Calculated properties

At the HISS level, a Si vacancy near the interface of HfO2/SiO2 on Si0.75Ge0.25(001) strained to Si (7.3 Å into the Si0.75Ge0.25 from interface 1, the upper (001) face of Si0.75Ge0.25 against SiO2, at a site bonded to 2 Ge + 2 Si) (remark: one site in one model; a metastable level in HSE06; not converged with the cell's size; the same calculation in HSE06 missed its lab check) shows a thermodynamic charge transition level ε(0/-1) referenced to the Si0.75Ge0.25 valence band maximum of 0.71 eV and a thermodynamic charge transition level ε(-1/-2) referenced to the Si0.75Ge0.25 valence band maximum of 1.06 eV.
According to RPBE//rev-vdW-DF2, MoO2Cl2* → MoO2Cl* + Cl* on Mo(111) (remark: the barrier may be too low, as DFT didn't follow the whole path; it probably has a faster way to split; the top lies below the separated reactants or products) has a forward activation barrier from the adsorbed reactant of -0.01 eV and an Ea,app (from the gas-phase reactant) of -4.27 eV.
According to PBE0-D3(BJ)//ωB97X-D3(BJ), the Br⁻ + ScBr(NH2)⁺ ion-pair channel of gas-phase ScBr2(NH2) under electron impact (remark: not checked against measurements) has a thermodynamic threshold (T = 0 K) of 7.74 eV.
According to rev-vdW-DF2, adsorbed CH3 on the Ni-terminated (100) surface of δ-Ni2Si (axis setting b < a < c) (in-plane cell area 1.05 nm²) has a work function Φ at 1.0 nm⁻² of 4.67 eV, a mean net charge per adsorbate from Bader analysis, coverage 1.0 per nm² of -0.57 e, a work function Φ at 3.8 nm⁻² of 4.08 eV, a mean net charge per adsorbate from Bader analysis, coverage 3.8 per nm² of -0.59 e, a work function Φ at 5.7 nm⁻² of 3.90 eV and a mean net charge per adsorbate from Bader analysis, coverage 5.7 per nm² of -0.50 e.
At the HSE06 (relaxed in HSE06) level, nitrogen substituting for oxygen in amorphous InGaZnO4 with a low density of 5.24 g/cm³ (O site originally coordinated by Ga (1.87 Å) and two In (2.11 and 2.15 Å)) (remark: a learned potential made the glass; not checked against measurements, and a related check on crystals missed; one site in one model) shows a (0/+) charge transition level below the CBM of 1.02 eV, a (−/0) charge transition level below the CBM of 1.40 eV, a (−/+) charge transition level above the VBM of 1.42 eV, a (0/+) charge transition level above the VBM of 1.61 eV and a (−/0) charge transition level above the VBM of 1.23 eV.
According to transition-state theory with Eckart tunneling on CCSD(T)//ωB97X-D3(BJ), the gas-phase formation of NbClI4 and HI from NbI5 and HCl by protonolysis (remark: the same calculation in ωB97M-V missed its lab check on rates; its basis overbinds saddles with such heavy atoms, so the barrier is probably too low) has a log10 k at 100 °C (high-pressure limit, k in cm³ molecule⁻¹ s⁻¹) of -16.9, a log10 k at 200 °C (high-pressure limit, k in cm³ molecule⁻¹ s⁻¹) of -16.2, a log10 k at 300 °C (high-pressure limit, k in cm³ molecule⁻¹ s⁻¹) of -15.6 and a log10 k at 400 °C (high-pressure limit, k in cm³ molecule⁻¹ s⁻¹) of -15.2.
At the ωB97M-V//ωB97X-D3(BJ) level, the gas-phase dissociative ionization e⁻ + B(CH2SiMe3)Cl2 → BCl2 + CH2SiMe3⁺ (rearranged) + 2 e⁻ (remark: not checked against measurements) shows a thermodynamic threshold (T = 0 K) of 11.09 eV.
At the HSE06 level, Hf_Si in β-Si3N4 (Δμi = 0 for all elements, relative to the elemental phases) (remark: a hybrid suits this metal reservoir poorly; not checked against measurements) shows a formation energy with the Fermi level at midgap of 0.57 eV, a most stable charge state with the Fermi level at midgap of 0.00 e, an energy of formation for net charge 0 with the electron chemical potential at the VBM of 0.57 eV, an energy of formation for net charge -1 with the electron chemical potential at the VBM of 5.30 eV, an energy of formation for net charge -2 with the electron chemical potential at the VBM of 10.31 eV and an energy of formation for net charge -4 with the electron chemical potential at the VBM of 21.36 eV.
At the r2SCAN-D4//ωB97X-D3(BJ) level, the gas-phase ion-pair formation e⁻ + BBr3(py) → BBr2(py)⁺ + Br⁻ + e⁻ (py: pyridine) (remark: not checked against measurements) shows a thermodynamic threshold (T = 0 K) of 5.73 eV.
At the LAK on r2SCAN geometries level, an O atom (bonded to 2 In and 1 Ga; 2.77 Å from the defect) at interstitial H (charge -1; as H on metal; nearest metals In at 1.9 Å, In at 2.0 Å, Ga at 3.2 Å, Ga at 3.3 Å and In at 3.3 Å) in a-InGaZnO (In:Ga:Zn = 2:1:1) (remark: such values missed their lab check; a learned potential made the glass; usually not the lowest form at this charge; the sign means little, as η is near 1) shows a C_Q(¹⁷O) of -5.22 MHz.
According to harmonic transition-state theory on r2SCAN+rVV10//rev-vdW-DF2, the reaction of surface-bound HfI2 with one hydrogen adatom to yield HfI and HI, both adsorbed, on the Si-terminated (210) face of HfSi (b axis shortest, a axis longest) (remark: the same calculation in rev-vdW-DF2 missed its lab check on barriers; the saddle is only one stage's, and another may be higher; DFT didn't follow the whole path) has a common logarithm of the rate constant of the forward reaction in s⁻¹ per site, at 200 °C and unit coverages of -18.4, a common logarithm of the rate constant of the forward reaction in s⁻¹ per site, at 300 °C and unit coverages of -12.9, a common logarithm of the rate constant of the forward reaction in s⁻¹ per site, at 400 °C and unit coverages of -9.0 and a log10 of the reverse rate constant in s⁻¹ at 300 °C, per site at unit coverages of 8.8.
According to HSE06 on r2SCAN+rVV10 geometries, wurtzite ZnO, 180° domain wall, (31-40) wall plane (kinked IDB*, kink spacing 3½ cells, migrating by kink motion, +2% biaxial strain perpendicular to the polar axis) (remark: not checked against measurements; small changes of the gap are unreliable) has a theoretical Eg (of a single domain, on the supercell's k-mesh) of 2.52 eV, a theoretical Eg (with the walls, on the supercell's k-mesh) of 2.52 eV, a valence band maximum referenced to the monodomain VBM of 0.02 eV and a conduction band edge relative to a single domain's of 0.02 eV.
According to r2SCAN ΔSCF on r2SCAN+rVV10 geometries, a C atom (bonded to 2 H, N and C; one of 4 alike) of intact adsorbed Hf(NEtMe)4 on bare α-Al2O3(0001) (coverage 0.73 per nm²) (remark: not checked against measurements) has a C 1s binding energy shift relative to C bonded to 2 H, N and C in gas-phase Hf(NEtMe)4 of -0.31 eV, an initial-state part of the C 1s shift (relative to C bonded to 2 H, N and C in gaseous Hf(NEtMe)4) of 0.63 eV and a final-state (screening) part of the C 1s shift (relative to C bonded to 2 H, N and C in gaseous Hf(NEtMe)4) of -0.94 eV.
According to r2SCAN+rVV10, the reaction Mo(CO)5* + H2 → Mo(CO)4(H2)* + CO on amorphous TiO2 (4.1 OH/nm²) after the reaction Mo(CO)6 → Mo(CO)5* + CO (A = 1.46 nm² per cell) (remark: not checked against measurements; one patch of a glass that a learned potential made) has a reaction energy before product desorption, relative to the separated reactants of 0.73 eV, a reaction energy from the separated reactants to the separated products of 0.92 eV and a gaseous product desorption energy of 0.19 eV.
According to RPA on r2SCAN's orbitals, a single interstitial Cu atom in a-HfSiO4 (q = +1, mean over supercells) (remark: not checked against measurements; a learned potential made the glass; from 1 of 3 cells) has a barrier change versus r2SCAN for 10 Å migration from the most stable site of 0.03 eV.
At the PBEsol level, the Σ29(730) symmetric tilt grain boundary about the [001] axis in fcc Al (remark: not checked against measurements) shows a work of separation into two free surfaces of 1.79 J/m2.
According to r2SCAN, an In atom (neighbours O at 2.05, 2.07, 2.21 and 2.46 Å; nearest metal Ga at 3.00 Å; 3.46 Å from the defect) with the most spin in its sphere at an O vacancy holding one H (charge 0; as H on metal; the missing O was bonded to 1 In and 2 Ga; nearest metals Ga at 1.9 Å, Ga at 1.9 Å, Zn at 3.0 Å, Ga at 3.1 Å and Ga at 3.2 Å) in amorphous In-Ga-Zn oxide (In:Ga:Zn = 1:2:1) (remark: a learned potential made the glass; this form is never the stable one in HSE06) has a l = 0 component of the spin population in the atom's PAW augmentation sphere of 0.163 electrons, a p-orbital spin population in the atom's PAW sphere of 0.082 electrons and a net spin of d character in the atom's projector augmented-wave sphere of -0.001 electrons.
At the r2SCAN with half a core hole level, an O atom (of a hydroxyl; neighbours Ga at 2.01 Å (which has 5 O), Ga at 2.07 Å (5 O); H at 0.974 Å; 0.97 Å from the defect) at interstitial H (charge +1; as a hydroxyl; nearest metals Ga at 2.5 Å, Ga at 2.6 Å, Ga at 2.6 Å, Ga at 3.2 Å and Ga at 3.3 Å) in Ga2O3 in the amorphous state (remark: such values missed their lab check; a learned potential made the glass) shows an E_onset(with defect) − E_onset(without defect) for the same atom's O K-edge absorption of 1.37 eV and an O K-edge absorption centroid shift relative to the same atom without the defect of 0.95 eV.
At the PBE0-D3(BJ)//ωB97X-D3(BJ) level, the gas-phase ion-pair formation e⁻ + CaMe → Ca⁺ + CH3⁻ + e⁻ (remark: not checked against measurements) shows a thermodynamic threshold (T = 0 K) of 7.68 eV.
At the optB88-vdW//rev-vdW-DF2 level, the reaction CH2N* → HCN* + H* on Ni/Si-terminated NiSi(111) (remark: the same calculation in rev-vdW-DF2 missed its lab check) shows a forward activation barrier from the adsorbed reactant of 1.43 eV.
According to DD-r2SCAN, the B_Si–F_O center in α-quartz SiO2 (ground-state structure at each charge state q) (remark: not checked against measurements) has a relaxation volume in charge state 0 of -6.7 Å3, a strain derivative of the formation energy in charge state 0 under tensile biaxial strain in the (001) plane of 33 meV/%, a lowest slope of formation energy vs. tensile strain among defect orientations, uniaxial stress along [100], charge 0 of -1 meV/% and a strain derivative of the defect formation energy for uniaxial stress along [100] (tensile strain positive), charge state 0, maximum over defect orientations of 41 meV/%.
At the PBEsol level, C_i in rock-salt TiN (Fm-3m) (in the lowest-energy configuration along its migration path) (remark: not checked against measurements) shows a V_rel of 10.8 Å3.
According to RPBE//rev-vdW-DF2, the conversion of the adsorbates Al(CH3CH(CH2)CH3)2 and CuI into the adsorbates Al(CH3CH(CH2)CH3)2I and Cu on θ-CuAl2(001) terminated by aluminum (remark: this method puts whole depositions too far uphill; the surface itself rearranges) has an energy of reaction with all species adsorbed separately of 0.35 eV.
According to rev-vdW-DF2, the band of the bend of SiH bonded to two C and Si (the higher in wavenumber of 2 such; 3 modes per cell) at the reacting site before the step CH3(g) + H* → CH4(g) (at a surface Si atom) on H-covered 3C-SiC(001)-2×1 (in-plane cell area of 1.5 nm²) (remark: less sure, as it couples to atoms that were held) has a mean harmonic wavenumber weighted by IR intensity of 722 cm-1.